Computed values

With HSE06//r²SCAN+rVV10, we obtain for the removal of one surface atom as SiCl2(g) on Cl/Si(111), coverage 15.6 Cl nm⁻², adsorbed on the clean 2×2 adatom/rest-atom reconstruction (surface unit cell of 1.53 nm²) (remark: not checked against measurements; a rebuilt layer, which a real surface needn't reach; an upper bound) an energy of removal at the most favourable site found, using surface ligands where any are needed of 1.10 eV.
Calculations on the reaction Al(Me-amd)(C2H5)2* → Al(C2H5)2* + Me-amd* on Al/Ru-terminated RuAl(110) (Me-amd: N,N'-dimethylacetamidinate) with RPBE//rev-vdW-DF2 yield a transition-state energy relative to the gas-phase reactant of 0.23 eV.
With harmonic transition-state theory on optB88-vdW//rev-vdW-DF2, we obtain for the reaction CH2CHCH2* → CH2CHCH* + H* on Ni-terminated δ-Ni2Si(100) (axes b < a < c) precovered with 11.5 Si per nm² (1.05 nm² cell) (remark: the same calculation in rev-vdW-DF2 missed its lab check on clean surfaces' barriers; the surface itself rearranges; the layer rearranges into a higher form than its reference, and a lower one may exist; the barrier may be too high, as the path starts above the reactants' lowest state) a log10 k_b (s⁻¹ per site, unit coverages) at 300 °C of 2.0.
With ωB97M-V//ωB97X-D3(BJ), we obtain for the gas-phase reaction MoH2Cp2 + Si(NH2)4 → MoH(NHSi(NH2)3)Cp2 + H2 (second reactant: a molecular model of an amino group; surface modeled: silicon nitride) an Eckart tunneling correction factor for the highest transition state at 100 °C of 1.2, an Eckart tunneling correction factor for the highest transition state at 200 °C of 1.1, an Eckart tunneling correction factor for the highest transition state at 300 °C of 1.1 and an Eckart tunneling correction factor for the highest transition state at 400 °C of 1.1.